Calculated properties

PBEsol run on TaVSi2 (P2/m) finished: lowest optical phonon at the zone centre (negative if imaginary) = -85.73 cm⁻¹
PET-OMAD-S (machine-learned potential) run on WMoRu4Cu2 (Amm2) finished: lowest optical phonon at the zone centre (negative if imaginary) = 81.93 cm⁻¹
r2SCAN run on cesium nitrite (Cm) finished: lowest optical phonon at the zone centre (negative if imaginary) = 56.72 cm⁻¹
r2SCAN run on Zn2SSe (I-42d) finished: lowest optical phonon at the zone centre (negative if imaginary) = 79.75 cm⁻¹
PET-MAD-S 1.6+D3(BJ) (machine-learned potential) run on CsRb2Ir3S6 (Cm), biaxially strained by -1% in the (001) plane finished: lowest optical phonon at the zone centre (negative if imaginary) = 71.18 cm⁻¹
LDA run on AlBiSe (P2_1/m), uniaxial strain ε = -2.4% along [010] finished: lowest optical phonon at the zone centre (negative if imaginary) = 47.34 cm⁻¹
SevenNet-0 (machine-learned potential) run on TaNb2Si2C5 (P3m1) finished: lowest optical phonon at the zone centre (negative if imaginary) = 49.12 cm⁻¹
PBEsol run on RbK2InCl4 (P2/m), (001) in-plane biaxial strain of +1.5%, no out-of-plane cell relaxation finished: lowest optical phonon at the zone centre (negative if imaginary) = 25.75 cm⁻¹, mean electronic relative permittivity = 2.873, long-wavelength refractive index (mean over directions) = 1.695
PBEsol run on BaAgZnAl2 (Imm2) finished: lowest optical phonon at the zone centre (negative if imaginary) = 53.37 cm⁻¹
r2SCAN run on InGa4AsSb4 (R3m) finished: lowest optical phonon at the zone centre (negative if imaginary) = 30.80 cm⁻¹
PBEsol run on Zn2CuAs (Fm-3m) finished: lowest optical phonon at the zone centre (negative if imaginary) = 69.81 cm⁻¹
PBEsol run on Pd4AuIn (C2/m), 6 GPa finished: lowest optical phonon at the zone centre (negative if imaginary) = 106.0 cm⁻¹